## decomposition of H₂O* to OH* + H* on the (321) surface of molybdenum precovered with ethylbenzene at 1.2 molecules per square nanometer, 1.67 nm² cell, PhEt: ethylbenzene
r2SCAN+rVV10//rev-vdW-DF2 results
remark: the same calculation in rev-vdW-DF2 missed its lab check on clean surfaces' barriers
activation barrier relative to the adsorbed reactant: 0.44 eV
E_a of the reverse step, with the products adsorbed apart as the reference: 2.39 eV

## Si₀.₅Ge₀.₅(100)-2×1 with one H saturating the dangling bond of each dimer atom, etch step (*Si)Ge(OH)3 + H2O(g) + H2O(g) → *SiH + Ge(OH)4(g) + H2O(g) (H2O breaking the last Ge-Si back bond, with a second H2O as the proton's relay; once the site has reacted with 2 H2O), Ge site, reactant r(Ge-O) = 1.78, 1.79, 1.80 Å and r(Ge-Si) = 2.39 Å, rupture of the 2.39 Å bond, A_cell = 1.22 nm²
RPBE//r2SCAN+rVV10 results
remark: r2SCAN+rVV10 missed its lab check on barriers; a lower path may exist; one random arrangement of the alloy
energy barrier from the adsorbed reactants to the transition state: 2.02 eV
energy of the transition state with respect to the infinitely separated reactants: 1.53 eV
largest forward energy span between any two states of the reaction profile, including desorption: 2.02 eV

## hexagonal silicon carbide (space group P6₃mc), Cr_Si at the Si core of the basal-plane 90° Shockley partial dislocation, 4H polytype, Burgers vector 1/3⟨1-100⟩, line along ⟨11-20⟩, glide plane (0001), core structure: glide set, with the double-period reconstruction, one defect per 12.3 Å of line
HSE06 on r2SCAN geometries results
remark: the same calculation in r2SCAN missed its lab check in Si
E_b to the dislocation (q = 0, E_b > 0 attractive): 0.62 eV
E_b to the dislocation (q = +1, E_b > 0 attractive): 2.08 eV
E_b to the dislocation (q = -1, E_b > 0 attractive): 1.33 eV

## rutile stannic oxide (space group P4₂/mnm), Mo_Sn center, charge +1, spin 1/2, about D2h symmetry, nucleus: O with 3 Sn at 2.06 to 2.07 Å, 4.97 Å from the atom with the most spin, mean of 4 alike
DD-PBE0 on HSE06 geometries results
isotropic part of the ¹⁷O hyperfine tensor: -0.48 MHz
anisotropic ¹⁷O hyperfine coupling constant b (A∥ = a + 2b): -0.24 MHz
nuclear quadrupole coupling constant of ¹⁷O: 6.65 MHz
atomic spin population (Voronoi partitioning): 0.001 electrons

## CH₃CH(CH₃)CH₃* → CH₃CH(CH₂)CH₃* + H* on Al/Cu-terminated η2-CuAl(001) (axes b < c < a)
rev-vdW-DF2 results
remark: not checked against measurements
reaction energy at infinite separation of the adsorbed species: -0.01 eV

## zinc-blende gallium(III) arsenide (space group F-43m), V_As-Ga_As complex, N↑ − N↓ equivalent to 1 μB at q = 0 and 0 μB at q = -1, higher-lying local minimum at q = -1
r2SCAN results
remark: this method missed its lab check
(-/0) CTL above the VBM: 0.39 eV
(-/0) CTL below the CBM: 0.57 eV

## CC(O)CC(O)O adsorbed on Ir(100)
optB88-vdW//rev-vdW-DF2 results
remark: the same calculation in rev-vdW-DF2 missed its lab check
formation energy (gas-phase references: CH₄, H₂O, H₂): 5.58 eV

## the reaction SiCl4* → SiCl3* + Cl* on Si-terminated Mo3Si(110) precovered with 5.9 I per nm², 1.35 nm² cell
RPBE//rev-vdW-DF2 results
remark: the layer rearranges into a higher form than its reference, and a lower one may exist; DFT didn't follow the whole path; the reactant is unbound in this method, so this means little
activation barrier relative to the adsorbed reactant: 4.06 eV

## gaseous MnCp(CO)(N2)⁺, sextet, cation of: carbonyl(cyclopentadienyl)(dinitrogen)manganese
ωB97X-D3(BJ) results
remark: a ground state's spin is unsure
Hirshfeld spin population of the CO ligand: 0.10
Hirshfeld spin population on the dinitrogen ligand: 0.06

## Ir-site Co at the coincidence interface of IrAl(110) on O-terminated α-quartz SiO₂(0001), area per solute 1.27 nm², supercell with 10:6 surface cells, rotation angle 0°, in-plane strains in SiO₂ of 1.4% and -0.6%
RPBE results
remark: the same calculation in r2SCAN missed its lab check; an idealized interface, with no sites tried inside the SiO2; the partner has distorted; the conductor would break within itself first; the fracture surfaces are metastable; the bare oxygen-rich face may have a lower form
solute-induced change in the work of separation per solute atom in the Rice-Wang model, solute on the IrAl side after fracture (negative = embrittling): 0.24 eV

## otherwise H-terminated diamond(001)-(2×1) surface, reaction B(CH3)3(g) → B(CH3)2* + CH3* (dissociative adsorption) at the two atoms of one dimer (bare C and bare C), surface cell area 1.01 nm²
HSE06-D3(BJ)//r2SCAN+rVV10 results
remark: r2SCAN+rVV10 missed its lab check on barriers
activation barrier from the adsorbed state: 0.63 eV
E_TS − E(separated reactants): 0.25 eV
backward reaction barrier: 2.69 eV
overall energy barrier (largest rise from any state to a later one): 0.63 eV

## dissociation of adsorbed SiCl₃OC(CH₃)(CHC(CH₃)(O)) into adsorbed acetylacetonate (acac) and adsorbed SiCl₃ on the Co/Si-terminated (110) surface of CoSi₂, acac: acetylacetonate
optB88-vdW//rev-vdW-DF2 results
remark: the same calculation in rev-vdW-DF2 missed its lab check; a lower, chelated state may have been missed; only an estimate, as no saddle converged
activation barrier relative to the adsorbed reactant: 0.56 eV

## amorphous In-Ga oxide (In:Ga = 1:2), O atom (bonded to 2 In and 2 Ga; 3.08 Å from the defect) at interstitial H (charge -1; as a hydroxyl; nearest metals Ga at 2.5 Å, Ga at 2.6 Å, In at 2.8 Å, In at 3.0 Å and In at 3.1 Å)
LAK on r2SCAN geometries results
remark: such values missed their lab check; a learned potential made the glass; metals trap two of the electrons, and in HSE06 such forms are almost never as stable as charge +1; includes a lasting rearrangement of the glass
C_Q (e²qQ/h) of ¹⁷O: 1.62 MHz

## zircon-type ZrSiO₄, Hᵢ-V_O complex, charge 0, spin 1/2, about Cs symmetry, nucleus: Zr with 7 O at 2.14 to 2.29 Å, with the most spin
HSE06 results
remark: hardly checked against measurements for such a metal; this charge is never the stable one; the orbital term is left out, and may be large; the isotropic part lacks core polarization
⁹¹Zr dipolar hyperfine term T (A∥ = a_iso + 2T): -16.2 MHz

## m-hafnium dioxide, Zr_Hf-In_Hf complex, charge 0, spin 1/2, about C1 symmetry, nucleus: Hf with 7 O at 2.05 to 2.24 Å, 2.11 Å from the atom with the most spin
HSE06 results
remark: the isotropic part lacks core polarization
¹⁷⁷Hf HFC principal value A_ii (lowest in magnitude): -15.0 MHz
¹⁷⁷Hf A-tensor eigenvalue of intermediate magnitude: -15.5 MHz
¹⁷⁷Hf A-tensor eigenvalue of largest magnitude: -17.2 MHz

## a-TiO₂, reaction Ti-O + HCl → Ti-Cl + H-O of one molecule with one Ti-O bond, single reaction site picked for a low TS: breaking bond 1.92 Å, first shell of attacked Ti 5 O, first shell of leaving O 3 Ti, angles to the bond at leaving atom 101° and 131°
r2SCAN+rVV10 results
remark: a learned potential made the glass; the attacked bond doesn't fully break
transition-state ΔZPE with respect to the free molecule and the bare glass: 0.02 eV

## substitutional nitrogen impurity (N_O) in an amorphous oxide of Ga and Zn in the atomic ratio 1:2, oxygen site, original nearest neighbors: Ga 1.77 Å, Zn 1.90 Å, Zn 1.96 Å
r2SCAN results
remark: a learned potential made the glass; not checked against measurements, and a related check on crystals missed; one site in one model
reaction energy for filling the oxygen vacancy with ½N₂ (charge state 0 → -1, Fermi level at the CBM, negative if favorable): 0.57 eV
reaction energy for filling the oxygen vacancy with ½N₂ (charge state +2 → -1, Fermi level at the CBM, negative if favorable): -0.36 eV

## gas-phase ligand exchange between BBr₂CH₂CH₃ and Zn(C₂H₅)₂ to form BBr(CH₂CH₃)₂ and Zn(C₂H₅)Br
PBE0-D3(BJ)//ωB97X-D3(BJ) results
remark: not checked against measurements
ΔH_rxn at 298 K: -120.4 kJ mol⁻¹

## bare Cu(111), O atom (in Cl2MoO; bonded to Mo) of the adsorbed product of the step MoO2Cl2 → MoOCl2* + O*, coverage 1.14 per nm²
PBEsol ΔSCF on r2SCAN+rVV10 geometries results
remark: not checked against measurements; not fully relaxed in its magnetic state; the product may have lower forms
O 1s binding energy shift relative to O bonded to Mo in gas-phase MoO₂Cl₂ (work function of the adsorbate-free surface added): -2.96 eV

## Sb at the [1-210](10-11) STGB in hcp Ru (tilt axis [1-210], boundary plane (10-11)), Γ = 1/0.66 atoms/nm²
r2SCAN results
remark: only its sign was checked against measurements
change in ideal work of separation per segregant atom, Rice-Wang thermodynamic model, segregant at its most favourable site on either fracture surface (negative if embrittling): -3.03 eV
ΔW_sep (solute at its lowest-energy fracture-surface site): -0.74 J/m^2

## gaseous Rh(allyl)(CO), name: (allyl)(carbonyl)rhodium
G0W0@ωB97X-D3(BJ)//ωB97X-D3(BJ) results
remark: not checked against measurements
vertical ionization energy from occupied level 13 (counted from the HOMO, degenerate levels as one): 18.9 eV
vertical ionization energy from occupied level 14 (counted from the HOMO, degenerate levels as one): 21.9 eV
vertical ionization energy from occupied level 15 (counted from the HOMO, degenerate levels as one): 25.5 eV
vertical ionization energy from occupied level 16 (counted from the HOMO, degenerate levels as one): 34.1 eV

## gaseous SbS, name: antimony monosulfide
G0W0@ωB97X-D3(BJ)//ωB97X-D3(BJ) results
remark: not checked against measurements
vertical ionization energy from occupied level 7 (counted from the HOMO, degenerate levels as one): 16.5 eV
vertical ionization energy from occupied level 8 (counted from the HOMO, degenerate levels as one): 21.6 eV

## a Ga vacancy near the interface of pseudomorphic In0.5Ga0.5As on InP(001), 8.1 Å into the In0.5Ga0.5As from interface 1, at a site bonded to 4 As, Fermi level at the VBM of In0.5Ga0.5As, against α-Ga
HISS results
remark: one site in one model; a broken-symmetry spin state; a hybrid's energy for a metal is a doubtful reference; not checked against measurements
defect formation energy in charge state -1: 4.73 eV

## interstitial O atom close to the interface of amorphous HfO₂ with single-layer MoS₂, 3.7 Å deep in the a-HfO₂ layer measured from interface 2, with bonds to 1 Hf and 1 O when charged +1, and to 3 Hf when charged -2
HSE06+D3(BJ) results
remark: one site in one model; a metastable level; the defect moves or rebonds away from this site; not converged with the cell's size; its depth differs with its charge; this method missed its lab check
trap level E_t(0/-1) measured from E_V of the MoS₂ monolayer: 1.98 eV
(0/-1) thermodynamic charge transition level referenced to the conduction-band minimum of monolayer MoS₂, positive downward: 0.14 eV
trap energy E_T − E_V for the 0/-1 transition, with respect to the a-HfO₂ valence band: 2.84 eV
E_CBM(a-HfO₂) − ε(0/-1): 2.71 eV

## Al₀.₂₅Ga₀.₇₅N(0001) with an overlayer of Al₂O₃, O atom (bonded to 4 Al at 1.89 to 2.03 Å; 2.3 Å from the defect's centre; 3.1 Å into the amorphous Al2O3 from the interface at the N face (000-1) of Al0.25Ga0.75N) at an O vacancy (charge +2; 1.7 Å into the amorphous Al2O3 from the interface at the N face (000-1) of Al0.25Ga0.75N) in a stack
HSE06 ΔSCF results
remark: atoms' shifts narrowly missed their lab check; one small model of the interface; the glass has partly ordered; includes a wider rearrangement of the stack
O 1s core-level shift relative to the same atom in the defect-free structure: 1.85 eV

## amorphous indium gallium zinc oxide with an atomic ratio of In:Ga:Zn = 1:3:2, O atom (of a hydroxyl; neighbours Zn at 1.94 Å (which has 5 O), In at 2.13 Å (4 O); H at 0.977 Å; 0.98 Å from the defect) at interstitial H (charge -1; as a hydroxyl; nearest metals Zn at 2.3 Å, Zn at 2.4 Å, Ga at 2.6 Å, In at 2.6 Å and In at 3.0 Å)
r2SCAN ΔSCF results
remark: a learned potential made the glass; metals trap two of the electrons, and in HSE06 such forms are almost never as stable as charge +1; without the cell's charged background, about 0.2 eV higher per unit of positive charge
O 1s binding energy relative to the average for oxygen in the defect-free film: 0.24 eV

## wurtzite gallium(III) nitride, P_N-Fe_Ga complex, charge -1, spin 2, about Cs symmetry, nucleus: Ga with 4 N at 1.95 Å, 4.74 Å from the atom with the most spin
HSE06 results
⁶⁹Ga quadrupolar coupling constant C_Q: 1.18 MHz
asymmetry of the EFG tensor: 0.12
atomic spin population (Voronoi partitioning): 0.006 electrons
atomic s spin population ρ_s (PAW sphere): 0.002 electrons
p-projected spin magnetization within the atom's PAW sphere: 0.004 electrons

## amorphous Ga-Zn oxide (Ga:Zn = 1:5), O atom (bonded to 1 Ga and 2 Zn; 2.99 Å from the defect) at interstitial H (charge -1; as a hydroxyl; nearest metals Ga at 2.3 Å, Zn at 2.6 Å, Zn at 2.7 Å, Ga at 2.7 Å and Ga at 3.4 Å)
HSE06 on r2SCAN geometries results
remark: such values missed their lab check; a learned potential made the glass; metals trap two of the electrons, and in HSE06 such forms are almost never as stable as charge +1
C_Q (e²qQ/h) of ¹⁷O: 5.27 MHz

## cubic hafnium monocarbide (space group Fm-3m), Ag diffusion via vacancies, substitutional on the C site, paired with V_C
r2SCAN results
magnetic moment of Ag in the lowest-energy state: 0 μB
ΔV_rel (ground state): 16.6 Å3
d_min(Ag-Hf) in the lowest-energy configuration: 2.56 Å
d_min(Ag-C) in the lowest-energy configuration: 3.27 Å

## EtOH adsorbed on hydroxylated α-Al2O3(1-102), with 4.1 terminal OH and 4.1 bridging OH per nm², not dissociated, surface concentration 0.82E14 cm-2
HSE06-D3//r2SCAN+rVV10 results
remark: not checked against measurements
electronic adsorption energy ΔE_ads, exothermic negative: -1.81 eV

## SnS-type PbSnSeTe monolayer in which Sn and Se sit on the upper side and Pb and Te on the lower side, after relaxation of an initially polar structure
r2SCAN results
remark: not checked against measurements
computed band gap: 1.46 eV

## Fe 4-atom cluster supported on TiN(111) with a complete F layer occupying the next layer of N sites
r2SCAN+rVV10 results
remark: an idealized termination; this method missed its lab check; reactions weren't searched for, so a lower one may exist
energy of the configuration with broken surface bonds relative to the lowest-energy intact one: -1.94 eV